Calculations on ordered Mg0.75Zn0.25Te in Cm, #8 with MACE-MPA-0+D3(BJ) (machine-learned potential) yield a highest zone-centre vibration of the computed cell of 270.0 cm⁻¹.

Calculations on RuVNbC in P-6m2, #187 with optB88-vdW yield a density of states within about 0.2 eV of the Fermi level of 0.766 states/eV per atom.

Calculations on PtCu4 in C2/m, #12 with SevenNet-l3i5 (machine-learned potential) yield a lowest optical phonon at the zone centre (negative if imaginary) of 115.5 cm⁻¹.

Calculations on Cu5ZrP in P4/mmm, #123 with PBEsol yield a density of states within about 0.2 eV of the Fermi level of 0.674 states/eV per atom.